With DFT-r2SCAN, we obtain for the 10 O atoms (those within 4 Å of the defect) at an O vacancy (charge 0; the missing O was bonded to 1 In, 1 Ga and 1 Zn; nearest metals Ga at 1.5 Å, In at 1.9 Å, Zn at 2.2 Å, Ga at 3.3 Å and Ga at 3.4 Å) in low-density a-InGaZnO4 (ρ = 4.75 g/cm³) (remark: not checked against measurements; a learned potential made the glass) a mean O 1s binding energy shift in the initial-state approximation, relative to the same atoms without the defect of 0.06 eV.